First-principles data

With HSE06 on r2SCAN geometries, we obtain for a Ga atom (bonded to 4 O at 1.81 to 1.90 Å) in a-InGaZnO$_4$ cooled at a rate of 3 × 10¹² K/s (defect-free, quenched sample 4) (remark: such values missed their lab check; a learned potential made the glass; the sign means little, as η is near 1) a quadrupole coupling C_Q of ⁷¹Ga of -26.3 MHz.
Calculations on a Ga atom (bonded to 5 O; 3.79 Å from the defect) at interstitial H (charge -1; as H on metal; nearest metals Ga at 1.5 Å, Ga at 2.9 Å, Ga at 2.9 Å, Ga at 3.0 Å and Ga at 3.3 Å) in amorphous Ga$_2$O$_3$ with HSE06 on r2SCAN geometries (remark: such values missed their lab check; a learned potential made the glass; usually not the lowest form at this charge; the sign means little, as η is near 1) yield a quadrupole coupling C_Q of ⁷¹Ga of 6.6 MHz.
With r2SCAN, we obtain for a Ga atom (bonded to 4 O; 3.17 Å from the defect) at an O vacancy holding two H (charge +2; as one H on metal and a hydroxyl; the missing O was bonded to 2 In, 1 Ga and 1 Zn; nearest metals Zn at 2.0 Å, Ga at 2.1 Å, In at 2.5 Å, In at 2.9 Å and Ga at 3.2 Å) in amorphous In-Ga-Zn oxide (In:Ga:Zn = 1:2:1) (remark: such values missed their lab check; a learned potential made the glass) a quadrupole coupling C_Q of ⁷¹Ga of -21.3 MHz and a field-gradient asymmetry η of 0.77.
With LAK on r2SCAN geometries, we obtain for a Ga atom (bonded to 5 O; 2.52 Å from the defect) at interstitial H (charge +1; as a hydroxyl; nearest metals Ga at 2.4 Å, Ga at 2.5 Å, In at 2.5 Å, In at 2.6 Å and Ga at 3.1 Å) in amorphous In-Ga oxide (In:Ga = 1:1) (remark: such values missed their lab check; a learned potential made the glass) a quadrupole coupling C_Q of ⁷¹Ga of 20.7 MHz.
With LAK on r2SCAN geometries, we obtain for a Ga atom (bonded to 4 O at 1.81 to 1.88 Å) (the lower in coupling of 2 such) in amorphous In-Ga oxide (In:Ga = 1:5) (defect-free, quenched sample 2) (remark: such values missed their lab check; a learned potential made the glass) a quadrupole coupling C_Q of ⁷¹Ga of -18.4 MHz.
With r2SCAN, we obtain for a Ga atom (bonded to 4 O; 3.02 Å from the defect) at interstitial H (charge -1; as a hydroxyl; nearest metals Zn at 2.5 Å, Zn at 2.7 Å, Zn at 2.8 Å, Ga at 2.9 Å and Ga at 3.0 Å) in gallium zinc oxide (amorphous, 1 Ga per 2 Zn) (remark: such values missed their lab check; a learned potential made the glass; it may ionize in a larger cell; metals trap two of the electrons, and in HSE06 such forms are almost never as stable as charge +1) a quadrupole coupling C_Q of ⁷¹Ga of 16.7 MHz and a field-gradient asymmetry η of 0.81.
Calculations on a Ga atom (bonded to 4 O; to 5 O without the defect; 2.52 Å from the defect) at interstitial H (charge +1; as a hydroxyl; nearest metals Ga at 2.5 Å, In at 2.7 Å, Ga at 2.8 Å, Zn at 2.8 Å and In at 2.9 Å) in amorphous indium gallium zinc oxide with an atomic ratio of In:Ga:Zn = 2:2:1 with LAK on r2SCAN geometries (remark: such values missed their lab check; a learned potential made the glass) yield a quadrupole coupling C_Q of ⁷¹Ga of 16.2 MHz.
With r2SCAN with semicore states, we obtain for a Ga atom (bonded to 4 O at 1.81 to 1.94 Å) in amorphous indium gallium zinc oxide with an atomic ratio of In:Ga:Zn = 1:3:2 (defect-free, quenched sample 4) (remark: such values missed their lab check; a learned potential made the glass) a quadrupole coupling C_Q of ⁷¹Ga of 29.5 MHz.
With HSE06 on r2SCAN geometries, we obtain for a Ga atom (neighbours O at 1.84, 1.86, 1.99, 2.01 and 2.11 Å; nearest metal Ga at 2.83 Å; 3.4 Å from the defect) at interstitial H (charge +1; as a hydroxyl; nearest metals Ga at 2.4 Å, Ga at 2.6 Å, Ga at 2.6 Å, Ga at 2.8 Å and Ga at 3.4 Å) in amorphous Ga-Zn oxide (Ga:Zn = 5:1) (remark: such values missed their lab check; a learned potential made the glass; includes a lasting rearrangement of the glass) a quadrupole coupling C_Q of ⁷¹Ga of -18.0 MHz and a field-gradient asymmetry η of 0.82.
Calculations on a Ga atom (bonded to 4 O at 1.81 to 1.88 Å) in gallium zinc oxide (amorphous, 2 Ga per 1 Zn) (defect-free, quenched sample 1) with r2SCAN with semicore states (remark: such values missed their lab check; a learned potential made the glass) yield a quadrupole coupling C_Q of ⁷¹Ga of 12.0 MHz.
With LAK on r2SCAN geometries, we obtain for a Ga atom (bonded to 4 O at 1.84 to 1.89 Å) (the higher in coupling of 2 such) in amorphous indium gallium zinc oxide with an atomic ratio of In:Ga:Zn = 1:4:1 (defect-free, quenched sample 2) (remark: such values missed their lab check; a learned potential made the glass) a quadrupole coupling C_Q of ⁷¹Ga of -15.1 MHz.
With LAK on r2SCAN geometries, we obtain for a Ga atom (neighbours O at 1.83, 1.87 and 1.88 Å; H at 1.59 Å; nearest metal In at 2.86 Å; 1.59 Å from the defect) at an O vacancy holding two H (charge +2; as one H on metal and a hydroxyl; the missing O was bonded to 1 In and 2 Ga; nearest metals Ga at 1.8 Å, In at 2.1 Å, Ga at 2.2 Å, In at 3.3 Å and Ga at 3.6 Å) in indium gallium oxide (amorphous, 1 In per 2 Ga) (remark: such values missed their lab check; a learned potential made the glass; the structure isn't a minimum in HSE06) a quadrupole coupling C_Q of ⁷¹Ga of -19.6 MHz and a field-gradient asymmetry η of 0.43.
With r2SCAN with semicore states, we obtain for a Ga atom (bonded to 4 O at 1.83 to 1.89 Å) in amorphous indium gallium zinc oxide with an atomic ratio of In:Ga:Zn = 1:1:2 (defect-free, quenched sample 5) (remark: such values missed their lab check; a learned potential made the glass) a quadrupole coupling C_Q of ⁷¹Ga of -22.6 MHz.
With r2SCAN, we obtain for a Ga atom (bonded to 4 O; 3.96 Å from the defect) at an O vacancy (charge +2; the missing O was bonded to 2 Ga and 2 Zn; nearest metals Ga at 1.8 Å, Ga at 2.4 Å, Zn at 2.5 Å, Zn at 2.8 Å and Zn at 2.8 Å) in gallium zinc oxide (amorphous, 1 Ga per 1 Zn) (remark: such values missed their lab check; a learned potential made the glass; includes a lasting rearrangement of the glass) a quadrupole coupling C_Q of ⁷¹Ga of -14.9 MHz and a field-gradient asymmetry η of 0.75.